Calculated properties

compound; space group; case; functional; remark; result; expt.
Ba₂PTaS₆; #148; -; PET-OMat-S (machine-learned potential); -; formation energy from the elements -1.09 eV atom⁻¹; -
MgCu4O5; I-4; -; MACE-MPA-0 (machine-learned potential); without LO-TO splitting; highest optical phonon frequency at Γ 451 cm⁻¹; -
cotunnite-type SrH2; Pnma; -; PET-OMat-S (machine-learned potential); -; formation energy from the elements -0.56 eV atom⁻¹; formation enthalpy = -180.1 kJ/mol, or -0.6222 eV/atom
vacancy-ordered double perovskite Cs2WCl6; Fm-3m; -; MACE-MPA-0 (machine-learned potential); -; "polycrystalline longitudinal sound velocity 1.705 km s⁻¹; transverse elastic wave velocity in the polycrystal 1.014 km s⁻¹; Debye temperature derived from elastic moduli 103.3 K"; -
indium gallium selenide InGaSe₂; -; 2D sheet; DFT-LDA; -; CBM depth below vacuum 4.35 eV; -
Li2TaNbO6; R3; +1% biaxial strain in the (11-20) plane; DFT (PBE); -; volume 11.0 Å3/atom; -
Na₃VAs₂Cl₂; #42; at a pressure of 0.5 GPa; DFT (PBE); -; volume 24.6 Å3/atom; -
Ca2GaTaN4; P4mm; -; MACE-MPA-0+D3(BJ) (machine-learned potential); -; formation energy from the elements -1.06 eV atom⁻¹; -
copper aluminate; #227; -; HSE06 hybrid DFT; -; net magnetization 0.14 μB/atom; -
rhombohedral graphite (C); R-3m; +2% biaxial strain in the (0001) plane; DFT-LDA; -; calculated E_gap 0.00 eV; unstrained C (diamond, Fd-3m): band gap = 5.6 eV (300 K)
barium strontium zirconium oxide Ba₂SrZr₃O₉; #25; -; DFT (PBEsol); -; "density 5.973 g/cc; mean distance to the closest neighbouring atom 2.223 Å; unit cell dimension a 4.162 Å; b-axis length 12.48 Å; c lattice constant 4.174 Å; mean Zr-site bond distance (CN = 6) 2.084 Å"; -
Mg₃FeSi₂O₈; #26; -; PBEsol0; -; net magnetization 0.29 μB/atom; -
TaNbAsP; #44; at a pressure of 2.5 GPa; MACE-MPA-0 (machine-learned potential); -; volume 16.3 Å3/atom; -
manganese palladium arsenide MnPdAs; #189; -; SevenNet-0 (machine-learned potential); -; volume 16.1 Å3/atom; -
hafnium disulfide; -; 2D sheet, in-plane uniaxial ε = +1.5%, ⊥ shortest lattice translation; DFT (PBE); -; IP 6.51 eV; -
strontium magnesium nitride SrMg₂N₂; #99; under uniaxial strain of -1% in the [100] direction; DFT (PBEsol); -; "c lattice constant 5.701 Å; density 3.390 g/cc; mean distance to the closest neighbouring atom 2.144 Å; minimum first-shell coordination distance d_min of N 2.028 Å; d_max from N to its first coordination shell 2.224 Å; mean transverse normal strain 0.146 %"; -
AlTa; P3m1; -; TPSS; -; DOS within ~0.2 eV of EF 0.718 states/eV per atom; -
iron cobalt boride FeCoB₂; #11; -; DFT (PBE); -; "DOS within ~0.2 eV of EF 0.647 states/eV per atom; degree of spin polarisation around EF -67.67 %; maximum site-projected spin moment 1.045 μ_B"; -
lanthanum iron aluminum oxide La₃FeAl₂O₉; #123; (001) in-plane biaxial strain of -2.4%; DFT (PBEsol); -; net magnetization 0.16 μB/atom; -
BiFe2AlO6; R3; -; DFT (PBE); -; "hole eff. mass (directional harmonic avg.) 1.499 m0; maximum site-projected spin moment 3.710 μ_B"; -
Cd₄Mn₂Se₃Te₃; #6; (001) in-plane biaxial strain of -2.4%; DFT (PBE); -; "maximum site-projected spin moment 4.298 μ_B; elastic strain energy 8.430 meV per atom; average in-plane stress (tensile positive) -1.792 GPa"; -
InBAl₂As₄; #6; -; r2SCAN meta-GGA; doubtful: it includes the strain energy of another functional's geometry; formation energy from the elements -0.28 eV atom⁻¹; -
indium gold selenide InAu₃Se₂; #51; -; DFT (PBEsol); -; "density 8.838 g/cc; mean distance to the closest neighbouring atom 2.511 Å; unit cell dimension a 10.11 Å; b-axis length 5.570 Å; c lattice constant 5.762 Å; average distance from the Se site to its first coordination shell 2.474 Å"; -
cadmium selenide; #186; lattice parameters set to CdS values; HSE06@PBE; -; calculated E_gap 1.80 eV; unstrained CdSe (P63mc): band gap = 1.7 eV (300 K)